{"compound": "Na₂PbI₄", "space_group": "Cmmm", "system": "-2.4% (001) biaxial strain", "method": "PBEsol+D3(BJ)", "calculated band gap [eV]": 2.6}
{"compound": "Cu₂ZnSnS₂Te₂", "space_group": "Fmm2", "system": "at a pressure of 2 GPa", "method": "DFT (r2SCAN)", "calculated band gap [eV]": 0.0}
{"compound": "CaIn₂TiO₆", "space_group": "R3", "method": "DFT (r2SCAN)", "remark": "without LO-TO splitting", "highest Γ-point phonon frequency [cm^-1]": 644}
{"compound": "ordered LiNbSe₁.₅S₀.₅", "space_group": "P3m1", "system": "uniaxial strain ∥ [11-20]: +1.5%", "method": "DFT (r2SCAN)", "atomic volume [Å³ per atom]": 18}
{"compound": "HfRhCuAl", "space_group": "F-43m", "method": "hybrid DFT (HSE06)", "bulk modulus B_0 [GPa]": 167}
{"compound": "Pt₃Rh", "space_group": "Pm-3m", "system": "at a pressure of 2 GPa", "method": "DFT (PBEsol)", "remark": "doubtful", "mean carrier speed at the Fermi energy [10⁵ m/s]": 3.236}
{"compound": "PdAu₂In", "space_group": "P4/mmm", "method": "HSEsol", "electronic density of states near the Fermi level (within about 0.2 eV) [states/eV per atom]": 0.351, "mean carrier speed at the Fermi energy [10⁵ m/s]": 8.575}
{"compound": "V2MoRh", "space_group": "Fm-3m", "method": "r2SCAN+SOC", "calculated band gap [eV]": 0.0}